amorphous Si3N4 film surface with NH2 and NH site densities of 4.3 and 4.3 nm⁻², respectively, reaction N-H* + MoCl5 → N-MoCl4* + HCl at a full inhibitor layer of dichlorodimethylsilane (bound by SiMe2Cl2 + H* → SiC2H6Cl* + HCl; 2.6 per nm²), less one molecule per cell,, 1.16 nm² cell by r2SCAN+rVV10 (remark: one patch of a glass that a learned potential made; the slab has a lower form) -> net Bader charge of the reacting N atom at the TS -1.56 e, net Bader charge of the reacting H atom at the TS 0.43 e, net Bader charge of the reacting Mo atom at the TS 2.15 e, net Bader charge of the reacting Cl atom at the TS -0.58 e